Computed values

Q: What does r2SCAN+U and HSE06 give for Co₃FeP₄O₁₆ [Pm] (remark: signs depend on the cell's orientation)?
A: The piezoelectric charge constant (d31) is -2.4 pC/N, the piezoelectric charge constant (d32) is 0.6 pC/N, the piezoelectric charge constant (d33) is 3.1 pC/N and the piezoelectric charge constant (d35) is 2.8 pC/N.